DFT results

Q: What does r2SCAN+U give for ZrV2F8 (C2/m)?
A: The distance to the next valence band of its spin is 0.01 eV.

Task: estimate the r2SCAN+rVV10 result for Cs₃TlNp₂Se₆ (C2/m).
Answer: distance to the next valence band of its spin 0.34 eV